Simulation summary

| Formula | Symmetry | Theory | Result |
|---|---|---|---|
| Ca<sub>2</sub>Cu<sub>6</sub>As<sub>5</sub> | I4/mmm | r2SCAN | ε<sub>2</sub>^inter(0.5 eV) 22; ε<sub>2</sub>^inter(0.75 eV) 15; ε<sub>2</sub>^inter(1 eV) 17; ε<sub>2</sub>^inter(1.25 eV) 17; ε<sub>2</sub>^inter(1.5 eV) 17; ε<sub>2</sub>^inter(2 eV) 16 |
| RbHg<sub>2</sub>TcBr<sub>8</sub> | P-1 | r2SCAN+rVV10 | hole effective mass at 11° from the normal to the bc plane 0.96 m₀; hole effective mass at 8° from the c axis 4.4 m₀ |
| K<sub>5</sub>Li<sub>2</sub>EuF<sub>10</sub> | Pnma | r2SCAN | energy above the ground-state hull 0.0 meV per atom; E<sub>coh</sub> 4.27 eV atom⁻¹; density 3.41 g/cm³ |
| Ta<sub>3</sub>GaSi | Cmmm | r2SCAN | theoretical band-gap energy 0.00 eV |